First-principles data

Crystal, Symmetry, System, Method, Mean atomic volume [Å3/atom]
Li₂Ba₂AsBi, P6̄m2, -, HSE06, 30.1
Nb₃Ag₄, I4/mmm, -, PBEsol, 17.1
USn, Pm-3m, -, PBEsol, 24.9
Cd₂ZnS₂Se, I4mm, -, PBEsol, 19.5
ThCr2Si2-type BaPd2As2, I4/mmm, -, OFR2, 20.8
Ta₂Zr₂S₆TeSe, Cm, -, PBEsol, 21.8
Mg₅Ru₄In, P4/mmm, -, r²SCAN+SOC, 16.3
Zr₃PO, R3c, "R3 configuration, 100% heteroatomic pairs", PBEsol, 17.0
MgSc2GeN4, I-42m, -0.5% uniaxial strain along [100], MACE-MPA-0 (machine-learned potential), 13.5
C₅H₄N₂Se₂, P2₁/m, at 1 gigapascals, HSE06+D3(BJ), 11.1
CuGa₃As₂Se₂, P4̄m2, -, r²SCAN0, 22.1
HfZrTa2N4, R3m, -, PBEsol, 11.0